{"compound": "alpha-quartz SiO₂", "system": "B_Si-S_O associate, charge +2, spin 1/2, about C1 symmetry, nucleus: O with 1 B at 1.33 Å and 1 Si at 1.65 Å, 2.96 Å from the atom with the most spin", "method": "DD-PBE0 on HSE06 geometries", "¹⁷O hyperfine coupling (Axx + Ayy + Azz)/3 [MHz]": -8.46, "¹⁷O dipolar hyperfine coupling T (A∥ = a_iso + 2T) [MHz]": -2.65, "CQ(¹⁷O) [MHz]": -6.29, "integrated spin magnetization in the atom's Voronoi volume [electrons]": 0.020}
{"compound": "ZnGaInO₄", "space_group": "P2/m, monoclinic", "system": "Li_Zn-Mg_Zn associate, Ga and Zn ordered in rows, charge +1, spin 1, about Cs symmetry, nucleus: O with 1 Ga at 1.92 Å, 1 Li at 1.99 Å and 1 Zn at 2.04 Å, with the most spin, mean of 2 alike", "method": "r2SCAN on HSE06 geometries", "remark": "in a test radical the isotropic part was over 25% off the all-electron value", "¹⁷O hyperfine coupling (Axx + Ayy + Azz)/3 [MHz]": -47.0, "¹⁷O dipolar hyperfine coupling T (A∥ = a_iso + 2T) [MHz]": -56.7}
{"compound": "ferroelectric orthorhombic HfO₂", "system": "Mg_Hf-V_O associate, charge +1, spin 1/2, on the O site with 3 Hf at a mean 2.10 Å, about C1 symmetry, nucleus: O with 2 Hf at 2.14 to 2.24 Å and 1 Mg at 2.24 Å, with the most spin", "method": "r2SCAN on HSE06 geometries", "remark": "this charge is never the stable one; the electron may be partly the host's own; in a test radical the isotropic part was over 25% off the all-electron value", "¹⁷O hyperfine coupling (Axx + Ayy + Azz)/3 [MHz]": -92.1, "¹⁷O dipolar hyperfine coupling T (A∥ = a_iso + 2T) [MHz]": -114}
{"compound": "monoclinic Ga₂O₃", "system": "Sr_Ga center, charge +1, spin 1, on the Ga site with 6 O at a mean 2.00 Å, about Cs symmetry, nucleus: O with 3 Ga at 1.87 to 2.08 Å, 2.36 Å from the atom with the most spin, mean of 2 alike", "method": "r2SCAN on HSE06 geometries", "remark": "a lower, rearranged state exists; in a test radical the isotropic part was over 25% off the all-electron value", "¹⁷O hyperfine coupling (Axx + Ayy + Azz)/3 [MHz]": -40.2, "¹⁷O dipolar hyperfine coupling T (A∥ = a_iso + 2T) [MHz]": -27.9}
{"compound": "B1 MgO", "system": "Sc_Mg-Sc_Mg associate, charge 0, spin 1, about D2h symmetry, nucleus: O with 6 Mg at 2.08 to 2.11 Å, 4.7 Å from the atom with the most spin, mean of 2 alike", "method": "PBEsol on HSE06 geometries", "¹⁷O hyperfine coupling (Axx + Ayy + Azz)/3 [MHz]": -2.77, "¹⁷O dipolar hyperfine coupling T (A∥ = a_iso + 2T) [MHz]": -0.12, "CQ(¹⁷O) [MHz]": 0.53, "integrated spin magnetization in the atom's Voronoi volume [electrons]": 0.002}
{"compound": "anatase TiO₂", "space_group": "I4₁/amd, tetragonal", "system": "Co_Ti center, charge -2, spin 3/2, about C2 symmetry, nucleus: O with 2 Ti at 1.83 to 1.91 Å and 1 Co at 2.03 Å, 2.03 Å from the atom with the most spin, mean of 2 alike", "method": "DD-PBE0 on HSE06 geometries", "¹⁷O hyperfine coupling (Axx + Ayy + Azz)/3 [MHz]": -15.8, "¹⁷O dipolar hyperfine coupling T (A∥ = a_iso + 2T) [MHz]": -1.89, "CQ(¹⁷O) [MHz]": -1.03, "integrated spin magnetization in the atom's Voronoi volume [electrons]": 0.031}
{"compound": "theta-Al₂O₃", "system": "Ga_Al-Si_Al associate, charge 0, spin 1/2, on the Al site with 4 O at a mean 1.77 Å and the Al site with 4 O at a mean 1.77 Å, about C1 symmetry, nucleus: O with 1 Si at 1.68 Å and 2 Al at 1.90 to 1.95 Å, 1.68 Å from the atom with the most spin", "method": "DD-PBE0 on HSE06 geometries", "remark": "this charge is never the stable one", "¹⁷O hyperfine coupling (Axx + Ayy + Azz)/3 [MHz]": -88.8, "¹⁷O dipolar hyperfine coupling T (A∥ = a_iso + 2T) [MHz]": -7.30, "integrated spin magnetization in the atom's Voronoi volume [electrons]": 0.062}
{"compound": "HfZrO4", "space_group": "Pc", "system": "Mg on Hf's site next to W on Hf's site, polar orthorhombic phase, Hf and Zr in alternate (001) planes, charge -2, spin 1, about C1 symmetry, nucleus: O with 1 W at 2.09 Å, 2 Zr at 2.16 to 2.25 Å and 1 Hf at 2.24 Å, 2.09 Å from the atom with the most spin", "method": "PBEsol on HSE06 geometries", "¹⁷O hyperfine coupling (Axx + Ayy + Azz)/3 [MHz]": 1.81, "¹⁷O dipolar hyperfine coupling T (A∥ = a_iso + 2T) [MHz]": 1.80, "integrated spin magnetization in the atom's Voronoi volume [electrons]": 0.066}